Task: estimate the RPBE//r2SCAN+rVV10 result for the reaction GaCl3(g) → GaCl2* + Cl* (dissociative adsorption) at the two atoms of one dimer (bare Ge and bare Ge) on otherwise Cl-terminated Ge(001)-(2×1) (2.56 nm² surface cell) (remark: r2SCAN+rVV10 missed its lab check on barriers; a higher saddle may lie on the way; a lower path may exist; the saddle covers only a later part of the step; the saddle covers only part of the step).
Answer: reverse barrier height Eb,rev 0.14 eV

Task: estimate the ωB97M-V//r2SCAN+rVV10 result for acetic acid adsorbed on β-Si3N4(0001) with 6.0 Cl and 6.0 NH per nm² (coverage 0.67 per nm², intact) (remark: not checked against measurements).
Answer: adsorption energy (negative if bound) -0.31 eV

Task: estimate the CCSD(T)//ωB97X-D3(BJ) result for the ligand-exchange pathway from InH(CH3)2 + BH3 to InH2(CH3) + BH2CH3 in the gas phase (remark: not checked against measurements).
Answer: enthalpy change of the reaction at 298 K -27.1 kJ/mol

Task: estimate the HSE06 result for a V_O–Al complex (2 Al in place of 2 Hf adjacent to the vacancy) near the HfO2/SiO2 interface (both amorphous) (1.2 Å into the a-HfO2 from interface 1) (remark: one site in one model; a metastable level; a nearby site is lower; a lower state of another sort isn't counted; involves a charge at which the stack's own anions bond to each other; this method missed its lab check).
Answer: thermodynamic charge-state transition energy (+2/+1) measured from the valence band top of amorphous HfO2 1.45 eV

Q: What does r2SCAN give for vacancy-mediated migration of Sc in W (space group Im-3m, #229) (occupying the W lattice site, associated with a missing W atom) (remark: this method missed its lab check on differences between solutes)?
A: The Ea for diffusion, equilibrium cv is 5.40 eV and the extrinsic diffusion activation energy (fixed vacancy concentration) is 1.79 eV.

Q: What does PBEsol give for diffusion of hydrogen along the Σ5 (310)[001] symmetrical tilt grain boundary in body-centered cubic molybdenum (remark: the same calculation in r2SCAN missed its lab check)?
A: The diffusion activation energy along [001], including any defect formation is 0.46 eV, the diffusion activation energy along [1-30], including any defect formation is 0.46 eV, the activation energy in the easiest direction minus the bulk value is 0.30 eV and the minimum Qgb plus segregation energy, relative to lattice diffusion is -0.55 eV.

Task: estimate the r2SCAN on r2SCAN+rVV10 geometries result for a free-standing (010) film of 6 cation layers cut from polar orthorhombic (Pca21) ZrO2 (polar axis c, 2×1 cell, bare, doped with 1 Si for Zr per 54 Å² cell, dopants in the outermost cation layer) (remark: not checked against measurements).
Answer: Si substitution energy referenced to α-cristobalite (taken up) and monoclinic ZrO2 (given off) -0.172 eV per Si and doping-induced change in the vacuum level difference (dopant-side surface minus opposite surface) -0.12 eV

Task: estimate the PBEsol result for a SnS-type SnGeSeTe monolayer in which Ge and Te sit on the upper side and Sn and Se on the lower side (in a form that is relaxed from a start with the two planes slid opposite ways, and the metals close together between the chalcogens, on the polar form's lattice) (remark: not checked against measurements).
Answer: E_tot w.r.t. the polar form 217.01 meV per 4-atom cell

Task: estimate the HISS result for B on Ga's site next to Ca on Ga's site in wurtzite GaN (space group P63mc) (net spin 2 μB at charge +1 and 1 μB at charge 0) (remark: the same atoms are lower as another defect; such values missed their lab check).
Answer: emission bandwidth at 0 K for electron capture by a center of charge +1 0.44 eV

Task: estimate the HSE06 result for C on O's site next to S on O's site in monoclinic HfO2 (space group P21/c) (charge -1, spin 1/2, on the O site with 4 Hf at a mean 2.20 Å and the O site with 3 Hf at a mean 2.08 Å, about C1 symmetry, nucleus: Hf with 6 O at 2.09 to 2.21 Å and 1 S at 2.42 Å, 4.55 Å from the atom with the most spin) (remark: this charge is never the stable one; the isotropic part lacks core polarization).
Answer: smallest-magnitude principal value of the ¹⁷⁷Hf hyperfine tensor 65.7 MHz, principal component of A(¹⁷⁷Hf) with the second-largest magnitude 67.3 MHz and ¹⁷⁷Hf HFC principal value Aii (greatest in magnitude) 82.7 MHz

Q: What does rev-vdW-DF2 give for the reaction Ir(MeCp)(cod)* → Ir(cyclo[CCH2CH2CHCHCH2CH2CH])(MeCp)* + H* on Ir(211) precovered with 1.1 (MeCp) per nm² (1.82 nm² cell, cod: 1,5-cyclooctadiene) (remark: this method missed its lab check on clean surfaces' barriers)?
A: The transition-state energy relative to the gas-phase reactant is -3.50 eV.

Task: estimate the r2SCAN+rVV10 result for hexagonal 4H-SiC(11-20), initially bare, with O adsorbed at 29.8 per nm² (1.07 nm² surface cell) (remark: a rebuilt layer, which a real surface needn't reach).
Answer: initial mean Bader charge on lifted surface C with 2 bonds to added O -2.76 e and mean net Bader charge after modification, lifted surface C atoms bonded to 2 added O atoms 1.47 e